Computed values

Formula; Symmetry; Theory; Remark; Electron effective mass m* [m_0]
OsGa3; P42/mnm; DFT (LDA); doubtful; 0.58